{"compound": "Mg(HSO4)2", "space_group": "P21/c, No. 14", "method": "r2SCAN", "maximum polar LO phonon wavenumber [1/cm]": 3358}
{"compound": "BaNiC2", "space_group": "Amm2, No. 38", "method": "r2SCAN", "maximum polar LO phonon wavenumber [1/cm]": 1526}